Simulation summary

We ran r²SCAN on CuHfF2 [P2/c] (remark: the magnetic order is undecided) and found that its magnetization M is 0.00 μB/atom. When PtBe [P4/mmm] is calculated with r²SCAN, the magnetization M is 0.00 μB/atom.